First-principles data

Formula	Space group	Case	Method	Remark	EA [eV]
Ga2PAs(11-20) surface	P3m1	4.0 Å film	HSE06@PBE	-	3.5
As2Sb2SeTe4S	-	sheet	PBEsol	doubtful	4.9
AgP2 (silver diphosphide)	P2_1/c	(001) surface plane, 14.2 Å film	HSE06@PBE	doubtful: the step to a band edge, which was taken from another method's bands, may not hold here	5.0
Zr3HfSe8	Pmm2	free-standing 2D crystal, 1 layer	PBE+D3(BJ)	-	5.0
CdHgSe2(11-20) surface	P3m1	8.7 Å film	PBE	-	4.3
Ga2AlP2As(11-20) surface	P3m1	7.8 Å film	PBEsol	-	4.3
Pb5S4Te(110) surface	C2/m	8.2 Å film	r2SCAN+rVV10	-	3.4
CdHgSTe(11-20) surface	P3m1	4.4 Å film	PW91	-	3.6